| Formula | Space group | Functional | Result | observed |
|---|---|---|---|---|
| Cu3Au-type Pt3Pb | - | DFT-PBEsol | crystal density 19.55 g cm⁻³; energy above the lowest-energy combination of other phases 25 meV per atom; total density of states (TDOS) at EF 0.31 per eV per atom | - |
| rubidium thallium oxide Rb3TlO3 | P2_1/c, monoclinic | r²SCAN+rVV10 | crystal density 5.41 g cm⁻³; energy above the lowest-energy combination of other phases -20 meV per atom; cohesive energy Ec 3.17 eV atom⁻¹ | - |
| Th2AlH4 | I4/mcm | DFT-r2SCAN | crystal density 8.66 g cm⁻³; energy above the lowest-energy combination of other phases 43 meV per atom; cohesive energy Ec 4.05 eV atom⁻¹; total density of states (TDOS) at EF 0.21 per eV per atom | - |
| lithium samarium iron oxide LiSm2FeO6 | P2_1/c, monoclinic | DFT-r2SCAN | crystal density 7.00 g cm⁻³; energy above the lowest-energy combination of other phases -66 meV per atom | - |
| barium lutetium silver selenide BaLuAgSe3 | Cmcm, orthorhombic | r²SCAN+rVV10 | crystal density 6.99 g cm⁻³; energy above the lowest-energy combination of other phases -7 meV per atom; cohesive energy Ec 4.77 eV atom⁻¹ | - |
| Zr3BeN | Cmcm | DFT-r2SCAN | crystal density 6.10 g cm⁻³; energy above the lowest-energy combination of other phases -18 meV per atom; cohesive energy Ec 6.05 eV atom⁻¹; total density of states (TDOS) at EF 0.70 per eV per atom | - |
| vanadium oxide V4O7 | P-1, triclinic | DFT-r2SCAN | crystal density 4.76 g cm⁻³; energy above the lowest-energy combination of other phases -4 meV per atom; cohesive energy Ec 6.18 eV atom⁻¹ | cohesive energy = 6.0567 eV per atom (triclinic, 0 K) |
| hafnium fluoride HfF4 | P4_2/m, tetragonal | DFT-r2SCAN | crystal density 7.11 g cm⁻³; energy above the lowest-energy combination of other phases -4037 meV per atom; cohesive energy Ec 6.05 eV atom⁻¹ | HfF4 (C2/c): cohesive energy = 5.97 eV per atom (heats of formation); HfF4 (monoclinic, C2/c): density = 7.1 g/cm³ (298 K) |
| potassium tin sulfide K2Sn2S5 | C2/c, monoclinic | r²SCAN+rVV10 | crystal density 3.36 g cm⁻³; energy above the lowest-energy combination of other phases -25 meV per atom; cohesive energy Ec 3.62 eV atom⁻¹ | density = 3.35 g/cm³ (monoclinic, X-ray) |
| LaMg4O(BO3)3 | Cm, monoclinic | DFT-r2SCAN | crystal density 3.73 g cm⁻³; energy above the lowest-energy combination of other phases 78 meV per atom; cohesive energy Ec 6.15 eV atom⁻¹ | - |
| Cd3Zr2O7 | Cmc21 | r²SCAN+rVV10 | crystal density 6.74 g cm⁻³; energy above the lowest-energy combination of other phases 56 meV per atom; cohesive energy Ec 5.47 eV atom⁻¹ | - |
| Li2Ag | P6/mmm | r²SCAN+rVV10 | crystal density 4.24 g cm⁻³; energy above the lowest-energy combination of other phases 10 meV per atom; cohesive energy Ec 2.24 eV atom⁻¹; total density of states (TDOS) at EF 0.33 per eV per atom | - |